First-principles data

(100)-oriented RuTiSi surface in Pnma, no. 62, 12.1 Å film by hybrid DFT (HSE06) (remark: doubtful: it includes the strain energy of another functional's geometry) → surface energy 3.02 J/m²
(001)-oriented magnesium metavanadate surface in C2/c, no. 15, 5.4 Å film by DFT (PBEsol) → surface energy 0.73 J/m²
CuGePS in R3m, (11-20) surface, 7.5 Å film by hybrid DFT (HSE06) (remark: doubtful: it includes the strain energy of another functional's geometry) → surface energy 0.61 J/m²
(100)-oriented SnAuAs surface in C2, no. 5, 10.0 Å film by LAK (remark: doubtful: it includes the strain energy of another functional's geometry) → surface energy 0.54 J/m²